Simulation summary

RPBE//r2SCAN+rVV10 gives the ligand transfer F* + Zn(acac)2 → acac* + ZnF(acac), which hands acac to a top Li atom (originally bonded to 5 F) on LiF(100) surface (surface unit cell of 1.18 nm²) (remark: not checked against measurements; crowded by its periodic images) an adsorption energy before reaction (negative if bound) of 0.88 eV.

RPBE//r2SCAN+rVV10 predicts that the reaction O-Zr(NMe2)3* + H2O → O-Zr(NMe2)2(OH)* + HNMe2 (co-reactant's ligand exchange; following O-H* + Zr(NMe2)4 → O-Zr(NMe2)3* + HNMe2; the grafted Zr is bonded to one O and two OH of the surface) on hydroxylated α-Al2O3(0001), with 15.3 bridging OH per nm² (1.37 nm² surface cell) (remark: not checked against measurements) has a reactant adsorption energy (negative if bound) of -0.15 eV, an energy of the separated products relative to the separated reactants of -0.93 eV, an E(separated products) − E(separated reactants) at the best site found of -1.23 eV, a reaction energy ΔE_r before product desorption, referenced to the separated reactants of -0.28 eV and a gaseous product desorption energy of -0.66 eV.

rev-vdW-DF2//r2SCAN+rVV10 predicts that the reaction O-Ti(OEt)3* + H → O-Ti(OEt)2* + EtOH (ligand's removal by a hydrogen atom; following O-H* + Ti(OEt)4 → O-Ti(OEt)3* + EtOH; the grafted Ti is bonded to one O of the surface) on α-cristobalite SiO2(101) at a hydroxyl coverage of 4.9 nm⁻² (one OH per silanol Si) (1.63 nm² surface cell) (remark: not checked against measurements) has a reactant adsorption energy (negative if bound) of -0.10 eV, an energy of the separated products relative to the separated reactants of -0.17 eV, a reaction energy ΔE_r before product desorption, referenced to the separated reactants of -0.83 eV and a gaseous product desorption energy of 0.67 eV.

HSE06-D3(BJ)//r2SCAN+rVV10 predicts that the reaction NH3(g) + CH3* → NH2* + CH4(g) (exchange with a surface group; the molecule's H atom bonds to the surface group's C atom, and the rest of the molecule stays on the surface) at a surface Ga atom on otherwise clean GaN(10-10), strained by −1.5% in its plane (a neighbouring N bears H, 1.28 nm² cell) (remark: not checked against measurements) has an adsorption energy before reaction (negative if bound) of -1.72 eV, an overall reaction energy, from separated reactants to separated products of -0.40 eV, an energy of the adsorbed products relative to the separated reactants, before desorption of -0.72 eV and a product desorption energy of 0.32 eV.

r2SCAN+rVV10 gives the etch step HF(g) → F (on 1 Si) + H (on 1 N), with the surface's N-Si parted (HF splitting its H-F bond, starting over Si and N) on bare β-Si3N4(10-10) (1.32 nm² cell) (remark: not checked against measurements) a reactant adsorption energy (negative if bound) of -0.71 eV and an energy of the product state with respect to the non-interacting reactants of -2.75 eV.

rev-vdW-DF2//r2SCAN+rVV10 gives the ligand transfer F* + BCl3 → Cl* + BFCl2, which hands Cl to the added Zr atom (originally bonded to 6 F) on β-ZrF4(100) with one added ZrF4 unit (1.54 nm² cell) (remark: not checked against measurements) an adsorption energy before reaction (negative if bound) of -0.45 eV, a net reaction energy including product desorption, relative to the separated reactants of -0.26 eV, a ΔE from separated reactants to adsorbed products, prior to desorption of -0.43 eV and an E_des of the gaseous product of 0.17 eV.

rev-vdW-DF2//r2SCAN+rVV10 predicts that the reaction O-H* + GaCl3 → O-GaCl2* + HCl (first ligand exchange) on hydroxylated m-HfO2(-111) with 2.3 terminal and 2.3 bridging OH per nm² (1.31 nm² surface cell) (remark: not checked against measurements) has a reactant adsorption energy (negative if bound) of -2.34 eV, an energy of the separated products relative to the separated reactants of -1.07 eV, a reaction energy ΔE_r before product desorption, referenced to the separated reactants of -1.59 eV and a gaseous product desorption energy of 0.53 eV.

rev-vdW-DF2//r2SCAN+rVV10 predicts that the reaction N-AlMeCl* + NH2 → N-AlCl(NH2)* + Me (ligand's substitution by a radical; following N-H* + AlMe2Cl → N-AlMeCl* + CH4; the grafted Al is bonded to one N and one NH2 of the surface) on AlN(10-10) terminated by Al–NH2 and N–H groups (one per surface Al and N, respectively) (0.93 nm² surface cell) (remark: not checked against measurements; no other adsorption site was searched) has a reactant adsorption energy (negative if bound) of -0.21 eV.

rev-vdW-DF2//r2SCAN+rVV10 predicts that the ligand transfer F* + B(CH3)3 → CH3* + BF(CH3)2, which hands CH3 to the added Al atom (originally bonded to 5 F) on α-AlF3(01-12) with one added AlF3 unit (1.92 nm² cell) (remark: not checked against measurements) has an adsorption energy before reaction (negative if bound) of -0.54 eV, a ΔE from separated reactants to adsorbed products, prior to desorption of -0.09 eV and a ΔE (separated reactants → separated products, most stable surface structure found) of 0.15 eV.

rev-vdW-DF2//r2SCAN+rVV10 predicts that the reaction CH4(g) + H* → CH3* + H2(g) (exchange with a surface group; the two bonds swap partners) at a surface Si atom on H-terminated 4H-SiC(11-20) (1.07 nm² surface cell) (remark: not checked against measurements) has a reactant adsorption energy (negative if bound) of -0.13 eV, an energy of the separated products relative to the separated reactants of 0.27 eV, a reaction energy ΔE_r before product desorption, referenced to the separated reactants of 0.21 eV and a gaseous product desorption energy of 0.06 eV.

HSE06-D3(BJ)//r2SCAN+rVV10 predicts that the reaction SiH3Cl(g) → SiH2Cl* + H* (dissociative adsorption; SiH2Cl goes to the Ge rest atom and H to the Ge adatom) at an adatom and the nearest rest atom (bare Ge and bare Ge) on clean germanium (111) surface with a 2×2 array of adatoms (surface cell area 1.66 nm²) (remark: not checked against measurements) has an adsorption energy before reaction (negative if bound) of -0.47 eV, an overall reaction energy, from the separated reactants to the product of -0.32 eV and an E(product, best site found) − E(separated reactants) of -1.04 eV.

r2SCAN+rVV10 predicts that the reaction H2(g) → H* + H* (dissociative adsorption; H goes to the N rest atom and H to the In adatom) at an adatom and the nearest rest atom (bare In and bare N) on clean InN(000-1) surface with indium adatoms in a (2×2) arrangement (surface cell area 1.30 nm²) (remark: not checked against measurements) has an adsorption energy before reaction (negative if bound) of -0.10 eV and an overall reaction energy, from the separated reactants to the product of -2.69 eV.

HSE06-D3(BJ)//r2SCAN+rVV10 predicts that the etch step (*GeH)(*Si)2Si(OH) + HBr(g) → (*GeH)(*Si)SiBr(OH) + *SiH (HBr breaking the Si-Si back bond) on Si0.5Ge0.5(100), with OH on each dimer's Si and H on its Ge, on alternate sides of the row (at a site where one Si atom starts bonded to O at 1.66, Si at 2.35, Si at 2.37, Ge at 2.47 Å, 1.22 nm² cell) (remark: not checked against measurements; one random arrangement of the alloy) has an adsorption energy before reaction (negative if bound) of -0.50 eV and a best-site reaction energy, ΔE_r, with the separated reactants as the zero of energy of -0.67 eV.

HSE06-D3(BJ)//r2SCAN+rVV10 with a ωB97M-V cluster correction gives the etch step (*O)(*Si)(*SiF)SiF + HF(g) → (*O)(*Si)SiF2 + *SiHF (HF breaking the Si-Si dimer bond; O inserted in one of its back bonds) on Si(100)-2×1 with the dangling bond of every dimer atom saturated by one F (1.18 nm² supercell) (remark: not checked against measurements) a reactant adsorption energy (negative if bound) of -0.38 eV.

r2SCAN+rVV10 predicts that the reaction AlCl3 → AlCl2* + Cl* (dissociative adsorption) on bare W(110) (1.13 nm² cell) (remark: not checked against measurements) has an adsorption energy before reaction (negative if bound) of -2.71 eV, an overall reaction energy, from the separated reactants to the product of -2.94 eV and an E(product, best site found) − E(separated reactants) of -3.08 eV.

ωB97M-V//r2SCAN+rVV10 predicts that the reaction H2(g) + CH3* → H* + CH4(g) (exchange with a surface group; the molecule's H atom bonds to the surface group's C atom, and the rest of the molecule stays on the surface) at a surface In atom on otherwise clean InSb(110) (a neighbouring Sb bears H, 1.80 nm² cell) (remark: not checked against measurements) has an adsorption energy before reaction (negative if bound) of -0.11 eV, an overall reaction energy, from separated reactants to separated products of -0.11 eV, an energy of the adsorbed products relative to the separated reactants, before desorption of -0.36 eV and a product desorption energy of 0.25 eV.